{"formula": "amorphous ternary oxide containing indium and gallium in a mole ratio of 3 to 1", "case": "In atom (neighbours O at 2.03, 2.03, 2.10 and 2.13 Å; nearest metal Ga at 3.12 Å; 5.31 Å from the defect) at an O vacancy (charge +1; the missing O was bonded to 2 In and 1 Ga; nearest metals Ga at 2.0 Å, In at 2.3 Å, In at 2.4 Å, Ga at 2.9 Å and In at 3.5 Å)", "xc": "HSE06 on r2SCAN geometries", "remark": "not checked against measurements; a learned potential made the glass; it may ionize in a larger cell; this method's Ga and In couplings were 30 to 70% too small in two measured radicals; the isotropic part lacks core polarization; this form is never the stable one in HSE06", "isotropic hyperfine constant A_iso of ¹¹⁵In [MHz]": 190, "smallest-magnitude eigenvalue of the In-115 hyperfine matrix [MHz]": 188, "¹¹⁵In A-tensor principal value (middle by absolute value) [MHz]": 189, "A_max(¹¹⁵In) (hyperfine principal value of largest magnitude) [MHz]": 194}